formula; case; functional; remark; result
gaseous Se(OEt)2; name: diethoxoselenium; G0W0@ωB97X-D3(BJ)//ωB97X-D3(BJ); not checked against measurements; "vertical ionization energy from occupied level 13 (counted from the HOMO, degenerate levels as one) 20.5 eV; vertical ionization energy from occupied level 14 (counted from the HOMO, degenerate levels as one) 21.7 eV; vertical ionization energy from occupied level 15 (counted from the HOMO, degenerate levels as one) 24.2 eV; vertical ionization energy from occupied level 16 (counted from the HOMO, degenerate levels as one) 24.6 eV; vertical ionization energy from occupied level 17 (counted from the HOMO, degenerate levels as one) 30.8 eV; vertical ionization energy from occupied level 18 (counted from the HOMO, degenerate levels as one) 31.7 eV"
gaseous Co(NH2); name: amidocobalt; G0W0@ωB97X-D3(BJ)//ωB97X-D3(BJ); "not checked against measurements; spin-contaminated"; "vertical ionization energy from occupied level 13 (counted from the HOMO, degenerate levels as one) 15.2 eV; vertical ionization energy from occupied level 14 (counted from the HOMO, degenerate levels as one) 24.9 eV"
gaseous Zr(NEtMe)4; name: tetrakis(ethylmethylamido)zirconium (TEMAZ); G0W0@ωB97X-D3(BJ)//ωB97X-D3(BJ); not checked against measurements; "vertical ionization energy from occupied level 13 (counted from the HOMO, degenerate levels as one) 14.4 eV; vertical ionization energy from occupied level 14 (counted from the HOMO, degenerate levels as one) 14.8 eV; vertical ionization energy from occupied level 15 (counted from the HOMO, degenerate levels as one) 15.2 eV; vertical ionization energy from occupied level 16 (counted from the HOMO, degenerate levels as one) 15.7 eV; vertical ionization energy from occupied level 17 (counted from the HOMO, degenerate levels as one) 16.0 eV; vertical ionization energy from occupied level 18 (counted from the HOMO, degenerate levels as one) 18.9 eV"
gaseous Mo(C6H6)(CO); name: (benzene)(carbonyl)molybdenum; G0W0@ωB97X-D3(BJ)//ωB97X-D3(BJ); not checked against measurements; "vertical ionization energy from occupied level 13 (counted from the HOMO, degenerate levels as one) 19.7 eV; vertical ionization energy from occupied level 14 (counted from the HOMO, degenerate levels as one) 23.7 eV; vertical ionization energy from occupied level 15 (counted from the HOMO, degenerate levels as one) 26.3 eV; vertical ionization energy from occupied level 16 (counted from the HOMO, degenerate levels as one) 33.1 eV"
gaseous WO2(OEt)2; name: diethoxodioxotungsten; G0W0@ωB97X-D3(BJ)//ωB97X-D3(BJ); not checked against measurements; "vertical ionization energy from occupied level 13 (counted from the HOMO, degenerate levels as one) 16.6 eV; vertical ionization energy from occupied level 14 (counted from the HOMO, degenerate levels as one) 16.7 eV; vertical ionization energy from occupied level 15 (counted from the HOMO, degenerate levels as one) 16.9 eV; vertical ionization energy from occupied level 16 (counted from the HOMO, degenerate levels as one) 21.0 eV; vertical ionization energy from occupied level 17 (counted from the HOMO, degenerate levels as one) 24.5 eV; vertical ionization energy from occupied level 18 (counted from the HOMO, degenerate levels as one) 27.8 eV"
gaseous Sb(OH)2; name: dihydroxoantimony; G0W0@ωB97X-D3(BJ)//ωB97X-D3(BJ); not checked against measurements; "vertical ionization energy from occupied level 13 (counted from the HOMO, degenerate levels as one) 19.0 eV; vertical ionization energy from occupied level 14 (counted from the HOMO, degenerate levels as one) 30.6 eV"
gaseous SnMeF2; name: difluoro(methyl)tin; G0W0@ωB97X-D3(BJ)//ωB97X-D3(BJ); not checked against measurements; vertical ionization energy from occupied level 13 (counted from the HOMO, degenerate levels as one) 34.9 eV
gaseous GeMe3(OtBu); name: (tert-butoxy)trimethylgermane; G0W0@ωB97X-D3(BJ)//ωB97X-D3(BJ); -; vertical ionization energy from occupied level 13 (counted from the HOMO, degenerate levels as one) 18.5 eV
gaseous ScCl3(NCMe); name: (acetonitrile)trichloroscandium; G0W0@ωB97X-D3(BJ)//ωB97X-D3(BJ); not checked against measurements; vertical ionization energy from occupied level 13 (counted from the HOMO, degenerate levels as one) 39.6 eV
gaseous RuBr(CO)2; name: bromodicarbonylruthenium; G0W0@ωB97X-D3(BJ)//ωB97X-D3(BJ); not checked against measurements; "vertical ionization energy from occupied level 13 (counted from the HOMO, degenerate levels as one) 16.5 eV; vertical ionization energy from occupied level 14 (counted from the HOMO, degenerate levels as one) 17.0 eV; vertical ionization energy from occupied level 15 (counted from the HOMO, degenerate levels as one) 19.6 eV; vertical ionization energy from occupied level 16 (counted from the HOMO, degenerate levels as one) 23.0 eV; vertical ionization energy from occupied level 17 (counted from the HOMO, degenerate levels as one) 35.4 eV"
gaseous As(OMe); name: methoxoarsenic; G0W0@ωB97X-D3(BJ)//ωB97X-D3(BJ); not checked against measurements; vertical ionization energy from occupied level 13 (counted from the HOMO, degenerate levels as one) 31.2 eV
gaseous Y(NMe2)3; name: tris(dimethylamido)yttrium; G0W0@ωB97X-D3(BJ)//ωB97X-D3(BJ); not checked against measurements; "vertical ionization energy from occupied level 13 (counted from the HOMO, degenerate levels as one) 26.5 eV; vertical ionization energy from occupied level 14 (counted from the HOMO, degenerate levels as one) 31.2 eV"
gaseous CrOBr; name: bromooxochromium; G0W0@ωB97X-D3(BJ)//ωB97X-D3(BJ); not checked against measurements; "vertical ionization energy from occupied level 13 (counted from the HOMO, degenerate levels as one) 23.7 eV; vertical ionization energy from occupied level 14 (counted from the HOMO, degenerate levels as one) 28.2 eV; vertical ionization energy from occupied level 15 (counted from the HOMO, degenerate levels as one) 28.9 eV"
gaseous Rh(allyl)(CO); name: (allyl)(carbonyl)rhodium; G0W0@ωB97X-D3(BJ)//ωB97X-D3(BJ); not checked against measurements; "vertical ionization energy from occupied level 13 (counted from the HOMO, degenerate levels as one) 18.9 eV; vertical ionization energy from occupied level 14 (counted from the HOMO, degenerate levels as one) 21.9 eV; vertical ionization energy from occupied level 15 (counted from the HOMO, degenerate levels as one) 25.5 eV; vertical ionization energy from occupied level 16 (counted from the HOMO, degenerate levels as one) 34.1 eV"
gaseous IrF; name: iridium monofluoride; G0W0@ωB97X-D3(BJ)//ωB97X-D3(BJ); not checked against measurements; vertical ionization energy from occupied level 13 (counted from the HOMO, degenerate levels as one) 35.0 eV
gaseous W(NtBu)2(NMe2)2; name: bis(tert-butylimido)bis(dimethylamido)tungsten (BTBMW); G0W0@ωB97X-D3(BJ)//ωB97X-D3(BJ); not checked against measurements; "vertical ionization energy from occupied level 13 (counted from the HOMO, degenerate levels as one) 13.6 eV; vertical ionization energy from occupied level 14 (counted from the HOMO, degenerate levels as one) 14.8 eV; vertical ionization energy from occupied level 15 (counted from the HOMO, degenerate levels as one) 14.9 eV; vertical ionization energy from occupied level 16 (counted from the HOMO, degenerate levels as one) 15.2 eV; vertical ionization energy from occupied level 17 (counted from the HOMO, degenerate levels as one) 15.3 eV; vertical ionization energy from occupied level 18 (counted from the HOMO, degenerate levels as one) 15.6 eV"
gaseous CoCl2(OH2); name: aquadichlorocobalt; G0W0@ωB97X-D3(BJ)//ωB97X-D3(BJ); not checked against measurements; "vertical ionization energy from occupied level 13 (counted from the HOMO, degenerate levels as one) 14.8 eV; vertical ionization energy from occupied level 14 (counted from the HOMO, degenerate levels as one) 14.8 eV; vertical ionization energy from occupied level 15 (counted from the HOMO, degenerate levels as one) 15.1 eV; vertical ionization energy from occupied level 16 (counted from the HOMO, degenerate levels as one) 15.2 eV; vertical ionization energy from occupied level 17 (counted from the HOMO, degenerate levels as one) 17.5 eV; vertical ionization energy from occupied level 18 (counted from the HOMO, degenerate levels as one) 17.9 eV"
gaseous RuF2Cl; name: chlorodifluororuthenium; G0W0@ωB97X-D3(BJ)//ωB97X-D3(BJ); not checked against measurements; "vertical ionization energy from occupied level 13 (counted from the HOMO, degenerate levels as one) 15.0 eV; vertical ionization energy from occupied level 14 (counted from the HOMO, degenerate levels as one) 15.3 eV; vertical ionization energy from occupied level 15 (counted from the HOMO, degenerate levels as one) 15.4 eV; vertical ionization energy from occupied level 16 (counted from the HOMO, degenerate levels as one) 15.5 eV; vertical ionization energy from occupied level 17 (counted from the HOMO, degenerate levels as one) 16.8 eV; vertical ionization energy from occupied level 18 (counted from the HOMO, degenerate levels as one) 17.0 eV"
gaseous Ni(EtCp); name: (ethylcyclopentadienyl)nickel; G0W0@ωB97X-D3(BJ)//ωB97X-D3(BJ); not checked against measurements; "vertical ionization energy from occupied level 13 (counted from the HOMO, degenerate levels as one) 10.5 eV; vertical ionization energy from occupied level 14 (counted from the HOMO, degenerate levels as one) 11.8 eV; vertical ionization energy from occupied level 15 (counted from the HOMO, degenerate levels as one) 11.9 eV; vertical ionization energy from occupied level 16 (counted from the HOMO, degenerate levels as one) 12.0 eV; vertical ionization energy from occupied level 17 (counted from the HOMO, degenerate levels as one) 12.4 eV; vertical ionization energy from occupied level 18 (counted from the HOMO, degenerate levels as one) 12.5 eV"
gaseous Ti(CH2SiMe3)Cl3; name: trichloro(trimethylsilylmethyl)titanium; G0W0@ωB97X-D3(BJ)//ωB97X-D3(BJ); not checked against measurements; "vertical ionization energy from occupied level 13 (counted from the HOMO, degenerate levels as one) 14.9 eV; vertical ionization energy from occupied level 14 (counted from the HOMO, degenerate levels as one) 15.9 eV; vertical ionization energy from occupied level 15 (counted from the HOMO, degenerate levels as one) 21.9 eV; vertical ionization energy from occupied level 16 (counted from the HOMO, degenerate levels as one) 22.2 eV; vertical ionization energy from occupied level 17 (counted from the HOMO, degenerate levels as one) 23.3 eV; vertical ionization energy from occupied level 18 (counted from the HOMO, degenerate levels as one) 24.5 eV"
gaseous As(NH2)2; name: diamidoarsenic; G0W0@ωB97X-D3(BJ)//ωB97X-D3(BJ); not checked against measurements; vertical ionization energy from occupied level 13 (counted from the HOMO, degenerate levels as one) 27.2 eV
gaseous Ru(CO)4(PMe3); name: tetracarbonyl(trimethylphosphine)ruthenium; G0W0@ωB97X-D3(BJ)//ωB97X-D3(BJ); not checked against measurements; "vertical ionization energy from occupied level 13 (counted from the HOMO, degenerate levels as one) 18.2 eV; vertical ionization energy from occupied level 14 (counted from the HOMO, degenerate levels as one) 18.3 eV; vertical ionization energy from occupied level 15 (counted from the HOMO, degenerate levels as one) 18.6 eV; vertical ionization energy from occupied level 16 (counted from the HOMO, degenerate levels as one) 18.9 eV; vertical ionization energy from occupied level 17 (counted from the HOMO, degenerate levels as one) 23.2 eV; vertical ionization energy from occupied level 18 (counted from the HOMO, degenerate levels as one) 25.1 eV"